* wurtzite Al0.75Sc0.25N with O on 6.25% of the anion sites and compensating vacancies on 2.08% of the cation sites, (0001) film at +3% biaxial strain, one quasi-random Al35Sc12N45O3 cell, uniform polarization reversal through the layered hexagonal structure: r2SCAN (remark: the same calculation in r2SCAN+rVV10 missed its lab check; real films switch at far lower fields) intrinsic coercive field from the path's steepest slope (forward) 15.4 MV/cm, intrinsic coercive field from the path's steepest slope (backward) 13.9 MV/cm
* amorphous In2O3, O atom (bonded to 4 In at 2.16 to 2.36 Å), defect-free, quenched sample 6: LAK on r2SCAN geometries (remark: such values missed their lab check; a learned potential made the glass) quadrupole coupling C_Q of ¹⁷O -2.61 MHz
* H-terminated Si(001)-(2×1) under +3.0% in-plane strain, neutral S atom on Si's site, 2.51 nm² cell: HSE06-D3(BJ)//r2SCAN+rVV10 (remark: r2SCAN+rVV10 missed its lab check; includes a rearrangement of the surface; its electronic state is in doubt; may include the trapping of the dopant's carrier) segregation energy from the ninth atomic layer to the second atomic layer (negative if favourable) -0.61 eV, segregation energy from the ninth atomic layer to the fourth atomic layer (between the dimer rows) (negative if favourable) 0.07 eV
* reaction CH3C(O)OOH + SiH3(NH2) → CH3COOH + SiH2(OH)(NH2) in aqueous solution, undissociated molecules at 1 mol/L in pure water, no explicit solvent: ωB97M-V/C-PCM//B3LYP-D4 (remark: checked against only a few measurements) Gibbs energy of reaction at 25 °C -437.9 kJ/mol
* thermal atomic layer deposition of W on W(110) from W(CH3)6 and H2O, with W(CH3)6 dosed first, doses: 10 Pa for 2 s then 100 Pa for 10 s, with 5 s purges: a mean-field microkinetic model on rev-vdW-DF2 (worse than guessing on published processes) (remark: this model missed its lab check; the model has no sink for the precursor's carbon, so any that stays limits growth; no sign that the precursor is stable; saturation is unsure, as dense layers rebuild the surface; rests on which adsorbates are assumed to crowd each other; the precursor may go on decomposing, so the real window may end far lower; the film may be impure) highest temperature of the ALD window (scanned from 50 to 400 °C) 400 °C
* hydroxyl-covered m-HfO2(-111) with terminal OH at 2.3/nm², bridging OH at 2.3/nm² and H2O at 2.3/nm², N atom (in C4H13N2Si; bonded to 2 C and Si, and to Hf of the surface) of the adsorbed product of the step O-H* + SiH(NMe2)3 → O-SiH(NMe2)2* + HNMe2, coverage 0.76 per nm²: HSE06 ΔSCF on r2SCAN+rVV10 geometries (remark: its lab check passed, but had no case like this; the product may have lower forms) core-level N 1s binding energy (from the vacuum level of the adsorbate-free surface, calibrated to one measured line) 403.74 eV
* oxidative-addition intermediate for CoH(PF3)3(g) + H2(g) → CoH3(PF3)3(g), singlet, with both the old and the new bonds: ωB97X-V H-H distance (bond that the reaction breaks) 0.88 Å, H-H Mayer bond order (bond that the reaction breaks) 0.63, Co-H distance (bond that the reaction forms) 1.59 Å, Co-H Mayer bond order (bond that the reaction forms) 0.36
* the gas-phase reaction Mg(OAc)2 → Mg(OAc) + OAc: a collision-limit estimate on r2SCAN-D4//PBE0-D3(BJ) (remark: not checked against measurements) log10 of an upper bound on the high-pressure rate constant in s⁻¹ (200 °C) -35.9, log10 of an upper bound on the high-pressure rate constant in s⁻¹ (300 °C) -26.2, log10 of an upper bound on the high-pressure rate constant in s⁻¹ (400 °C) -19.4
* antimonselite (Sb2Se3), Cr at an interstitial site (Cr_{i}): DD-RSH-CAM (remark: a lower state may be missing; this method missed its lab check on levels) emission width at 300 K (electron capture at charge +3) 0.35 eV
* vitreous GeSe2, reaction Ge-Se + NH3 → Ge-NH2 + H-Se of one molecule with one Ge-Se bond, at one 2.4 Å bond picked as typical, with the attacked Ge bonded to 4 Se, and the leaving Se to 2 Ge at an angle of 101° to the bond, with the molecule beside it, before it reacts: r2SCAN+rVV10 (remark: a learned potential made the glass) Bader charge of the attacked Ge 1.10 e, Bader charge of the leaving Se -0.54 e, Bader charge of the molecule's N -1.21 e, Bader charge of the transferred H 0.44 e
* amorphous Ga-Zn oxide (Ga:Zn = 2:1), Ga atom (bonded to 4 O; 3.63 Å from the defect) at an O vacancy (charge +2; the missing O was bonded to 2 Ga and 2 Zn; nearest metals Ga at 2.1 Å, Ga at 2.3 Å, Zn at 2.4 Å, Zn at 2.7 Å and Ga at 3.6 Å): r2SCAN (remark: such values missed their lab check; a learned potential made the glass) quadrupole coupling C_Q of ⁷¹Ga 21.1 MHz, field-gradient asymmetry η 0.86
* TiO2:B (anatase, 3 B_Ti and 1 B_int in 16 formula units), lowest arrangement found, stress-free, space group P1: PBEsol (remark: not checked against measurements) lowest zone-center optical phonon (49-atom cell, no LO-TO splitting) 87 cm-1, highest zone-center optical phonon (49-atom cell, no LO-TO splitting) 1388 cm-1